DFT results

formula  case  functional  remark  E$_{act}$ (adsorbed reactants → TS) [eV]  barrier height relative to the separated reactants [eV]  reverse activation energy relative to the adsorbed products [eV]  overall energy barrier (largest increase from any state to a subsequent one, including desorption) [eV]
a-SiO$_{2}$ with 4.1 F atoms/nm²  etch step (*O)SiF3 + HF(g) + H2O(g) → *OH + H2O(g) + SiF4(g) (HF breaking the last Si-O back bond, with H2O as the proton's relay; once the site has reacted with 2 HF), scission of the 1.60 Å bond at the Si with starting bonds Si-F 1.56, 1.57, 1.57 Å and Si-O 1.60 Å, in-plane cell area 1.45 nm²  HSE06-D3(BJ)//r2SCAN+rVV10 with a ωB97M-V cluster correction  r2SCAN+rVV10 missed its lab check on barriers; a higher saddle may lie on the way; one patch of a glass that a learned potential made; one site of one small amorphous model; the saddle covers only part of the step; the saddle may be that of another motion; the surface is metastable, as it has a lower form  0.89  -0.18  0.66  1.09